First-principles data

[DFT-HSE06] (010) MgBi2O4 surface [C2/m, No. 12], 5.0 Å thick film: average distance from each atom to its closest neighbor = 1.992 Å, z_max − z_min of the slab's atomic positions = 3.328 Å, min. internuclear distance = 1.881 Å
[DFT-PBEsol] TaWAu, (100) film, about 8 Å thick, with Cu for the outermost Au: average distance from each atom to its closest neighbor = 2.655 Å, separation of the outermost nuclei along the surface normal = 6.451 Å, nearest-neighbour separation between a substitutional atom and the host film = 2.589 Å
[DFT-HSE06] (10-10) Fr2ThI6 surface [P-3m1, No. 164], 14.5 Å thick film: average distance from each atom to its closest neighbor = 3.288 Å, z_max − z_min of the slab's atomic positions = 12.51 Å, min. internuclear distance = 3.037 Å
[HSE06+D3] InSbSe3 [P3m1, No. 156], 2D form, 2L: average distance from each atom to its closest neighbor = 2.749 Å, separation of the outermost nuclei along the surface normal = 16.20 Å, average layer spacing d_avg = 9.696 Å
[DFT-r2SCAN] (11-20) In2AuCoSb2 surface [R-3m, No. 166], 6.7 Å thick film: average distance from each atom to its closest neighbor = 2.583 Å, z_max − z_min of the slab's atomic positions = 5.130 Å, min. internuclear distance = 2.486 Å
[DFT-r2SCAN] (110) Pd4AuZn5 surface [P4/mmm, No. 123], 4.1 Å thick film: average distance from each atom to its closest neighbor = 2.618 Å, z_max − z_min of the slab's atomic positions = 2.382 Å, min. internuclear distance = 2.604 Å
[DFT-r2SCAN] (11-20) Cd2Zn2S3Te surface [R3m, No. 160], 8.1 Å thick film: average distance from each atom to its closest neighbor = 2.404 Å, z_max − z_min of the slab's atomic positions = 7.731 Å, min. internuclear distance = 2.257 Å
[DFT-r2SCAN] (11-20) ZrNbCAs surface [P-3m1, No. 164], 5.0 Å thick film: average distance from each atom to its closest neighbor = 2.289 Å, z_max − z_min of the slab's atomic positions = 3.952 Å, min. internuclear distance = 2.120 Å
[DFT-PBEsol] Y5P4S, (100) film, about 9 Å thick ({310} on the underlying cubic axes), with In for the outermost Y: average distance from each atom to its closest neighbor = 2.724 Å, separation of the outermost nuclei along the surface normal = 8.115 Å, nearest-neighbour separation between a substitutional atom and the host film = 2.676 Å
[DFT-HSE06] (001) Pb2SSe surface [P4/nmm, No. 129], 12.3 Å thick film: average distance from each atom to its closest neighbor = 2.780 Å, z_max − z_min of the slab's atomic positions = 8.929 Å, min. internuclear distance = 2.720 Å
[DFT-r2SCAN] (11-20) SrCu2Sn surface [R-3m, No. 166], 8.9 Å thick film: average distance from each atom to its closest neighbor = 2.701 Å, z_max − z_min of the slab's atomic positions = 6.927 Å, min. internuclear distance = 2.569 Å
[DFT-r2SCAN] (311) alpha-Po surface, 7.0 Å thick film: average distance from each atom to its closest neighbor = 3.170 Å, z_max − z_min of the slab's atomic positions = 5.420 Å, min. internuclear distance = 3.123 Å
[DFT-r2SCAN] SrMgAg2In2 [P-3m1], (10-10) surface, 12.3 Å film: average distance from each atom to its closest neighbor = 2.912 Å, z_max − z_min of the slab's atomic positions = 11.13 Å, min. internuclear distance = 2.712 Å
[DFT-r2SCAN] (001) ScSi surface [Pnma, No. 62], 7.9 Å thick film: average distance from each atom to its closest neighbor = 2.574 Å, z_max − z_min of the slab's atomic positions = 6.759 Å, min. internuclear distance = 2.377 Å
[DFT-r2SCAN] Pt2Sn [I4/mmm], (100) surface, 3.9 Å film: average distance from each atom to its closest neighbor = 2.577 Å, z_max − z_min of the slab's atomic positions = 2.133 Å, min. internuclear distance = 2.577 Å
[DFT-HSE06] (11-20) Cd3Zn2S2Te3 surface [R3m, No. 160], 8.5 Å thick film: average distance from each atom to its closest neighbor = 2.538 Å, z_max − z_min of the slab's atomic positions = 7.638 Å, min. internuclear distance = 2.274 Å
[DFT-HSE06] (110) Rb3BAs2 surface [C2/c, No. 15], 6.5 Å thick film: average distance from each atom to its closest neighbor = 2.590 Å, z_max − z_min of the slab's atomic positions = 4.679 Å, min. internuclear distance = 1.862 Å
[DFT-HSE06] In4GaAs5 [I-4m2], (100) surface, 6.4 Å film: average distance from each atom to its closest neighbor = 2.584 Å, z_max − z_min of the slab's atomic positions = 4.809 Å, min. internuclear distance = 2.463 Å
[DFT-r2SCAN] (11-20) Ti4C3Bi surface [R-3m, No. 166], 4.7 Å thick film: average distance from each atom to its closest neighbor = 2.166 Å, z_max − z_min of the slab's atomic positions = 4.043 Å, min. internuclear distance = 1.915 Å
[DFT-r2SCAN] (010) La3Rh2In3 surface [C2/m, No. 12], 4.8 Å thick film: average distance from each atom to its closest neighbor = 2.643 Å, z_max − z_min of the slab's atomic positions = 3.030 Å, min. internuclear distance = 2.399 Å
[DFT-r2SCAN] ZrCuSn [P-6m2], (11-20) surface, 8.8 Å film: average distance from each atom to its closest neighbor = 2.684 Å, z_max − z_min of the slab's atomic positions = 7.111 Å, min. internuclear distance = 2.537 Å
[DFT-r2SCAN] (100) MoCoP surface [Pnma, No. 62], 8.6 Å thick film: average distance from each atom to its closest neighbor = 2.246 Å, z_max − z_min of the slab's atomic positions = 8.375 Å, min. internuclear distance = 2.129 Å
[DFT-r2SCAN] (100) Ti3Pd7 surface [C2/m, No. 12], 20.6 Å thick film: average distance from each atom to its closest neighbor = 2.641 Å, z_max − z_min of the slab's atomic positions = 19.07 Å, min. internuclear distance = 2.477 Å
[DFT-r2SCAN] (010) CuIn2Se3Cl surface [Cm, No. 8], 8.2 Å thick film: average distance from each atom to its closest neighbor = 2.427 Å, z_max − z_min of the slab's atomic positions = 7.268 Å, min. internuclear distance = 2.270 Å
[DFT-r2SCAN] (110) TiRuRhZn surface [P4mm, No. 99], 4.3 Å thick film: average distance from each atom to its closest neighbor = 2.499 Å, z_max − z_min of the slab's atomic positions = 2.519 Å, min. internuclear distance = 2.437 Å
[DFT-r2SCAN] (101) La2PdGa10 surface [I4/mmm, No. 139], 4.3 Å thick film: average distance from each atom to its closest neighbor = 2.620 Å, z_max − z_min of the slab's atomic positions = 3.475 Å, min. internuclear distance = 2.476 Å
[DFT-r2SCAN] RuRh3Co2 [P3m1], (11-20) surface, 5.3 Å film: average distance from each atom to its closest neighbor = 2.489 Å, z_max − z_min of the slab's atomic positions = 3.982 Å, min. internuclear distance = 2.377 Å
[DFT-r2SCAN] (100) FeCoNi3 surface [I4mm, No. 107], 7.4 Å thick film: average distance from each atom to its closest neighbor = 2.371 Å, z_max − z_min of the slab's atomic positions = 6.016 Å, min. internuclear distance = 2.311 Å
[DFT-PBEsol] CaIrP, (100) slab, film thickness ~8 Å, plane indexed on the ordered lattice, Sr replacing the outermost Ca atoms: average distance from each atom to its closest neighbor = 2.474 Å, separation of the outermost nuclei along the surface normal = 6.814 Å, nearest-neighbour separation between a substitutional atom and the host film = 2.923 Å
[DFT-r2SCAN] (110) B2 ScZn surface, 7.0 Å thick film: average distance from each atom to its closest neighbor = 2.855 Å, z_max − z_min of the slab's atomic positions = 4.707 Å, min. internuclear distance = 2.827 Å
[DFT-r2SCAN] (001) Mg8Ga surface [I4/mmm, No. 139], 8.8 Å thick film: average distance from each atom to its closest neighbor = 2.974 Å, z_max − z_min of the slab's atomic positions = 6.635 Å, min. internuclear distance = 2.901 Å
[DFT-r2SCAN] AgIn5 [P4/mmm], (110) surface, 9.2 Å film: average distance from each atom to its closest neighbor = 3.038 Å, z_max − z_min of the slab's atomic positions = 7.405 Å, min. internuclear distance = 2.847 Å